First-principles data

Within r²SCAN+U, Ni2P2O7 (nickel pyrophosphate) (Cc) is found to have a shear modulus μ of 53 GPa and a Young's modulus of 140 GPa.
Within r²SCAN+U, BaFe2(PO4)2 (P1) is found to have a shear modulus μ of 42 GPa and a Young's modulus of 105 GPa.
Within DFT (r2SCAN), CoNi3Pt2 (P4/mmm) is found to have a shear modulus μ of 88 GPa and a Young's modulus of 234 GPa.
Ag2ZnIn (Fm-3m) was studied in r²SCAN+rVV10, where its shear modulus μ equals 15 GPa and its Young's modulus equals 42 GPa.
Within DFT (r2SCAN), SiB2O5 (Cmc2_1) is found to have a shear modulus μ of 115 GPa and a Young's modulus of 274 GPa.
Cr2OsC (R-3m) was studied in DFT (r2SCAN), where its shear modulus μ equals 152 GPa and its Young's modulus equals 379 GPa.
Within DFT (r2SCAN), Nb3CrFe3Co3Ge2 (P3m1) is found to have a shear modulus μ of 86 GPa and a Young's modulus of 214 GPa.
Within DFT (r2SCAN), Y2MnCo2Si5 (C2/c) is found to have a shear modulus μ of 94 GPa and a Young's modulus of 230 GPa.
Within DFT (r2SCAN), Ti5Ta5N8 (P6_3/mmc) is found to have a shear modulus μ of 159 GPa and a Young's modulus of 405 GPa.
Within DFT (r2SCAN), CaFeGe (P4/nmm) is found to have a shear modulus μ of 41 GPa and a Young's modulus of 102 GPa.
Within DFT (r2SCAN), Hf3Ta2Ga2Si (Cmcm) is found to have a shear modulus μ of 102 GPa and a Young's modulus of 253 GPa.
paramontroseite VO2 (Pnma) was studied in r²SCAN+U, where its shear modulus μ equals 73 GPa and its Young's modulus equals 187 GPa.
Within DFT (r2SCAN), FeF3 (iron(III) fluoride) (P6/mmm) is found to have a shear modulus μ of 44 GPa and a Young's modulus of 114 GPa.
Within DFT (r2SCAN), Ti8C3N2 (C2/m) is found to have a shear modulus μ of 117 GPa and a Young's modulus of 288 GPa.
Co2Ni4Si3 (Pnma) was studied in DFT (r2SCAN), where its shear modulus μ equals 97.2 GPa and its Young's modulus equals 255 GPa.
Within DFT (r2SCAN), BiGaO3 (Pmc2_1) is found to have a shear modulus μ of 57 GPa and a Young's modulus of 145 GPa.
MoMnC (P2/m) was studied in DFT (r2SCAN), where its shear modulus μ equals 110 GPa and its Young's modulus equals 282 GPa.
Within r²SCAN+rVV10, tetragonal yttrium phosphate is found to have a shear modulus μ of 66 GPa and a Young's modulus of 174 GPa.
Ni2Pd3 (C2/m) was studied in DFT (r2SCAN), where its shear modulus μ equals 64 GPa and its Young's modulus equals 171 GPa.
Within DFT (r2SCAN), Fe4Rh3Ir9 (Pm-3m) is found to have a shear modulus μ of 157 GPa and a Young's modulus of 398 GPa.
MnTiN2 (P6_3mc) was studied in DFT (r2SCAN), where its shear modulus μ equals 74 GPa and its Young's modulus equals 197 GPa.
Within DFT (r2SCAN), TaVS6 (Pm) is found to have a shear modulus μ of 23 GPa and a Young's modulus of 58 GPa.
Within r²SCAN+rVV10, CsTl2Fe3O6 (P321) is found to have a shear modulus μ of 24 GPa and a Young's modulus of 63 GPa.
VWB (Pnma) was studied in DFT (r2SCAN), where its shear modulus μ equals 202 GPa and its Young's modulus equals 497 GPa.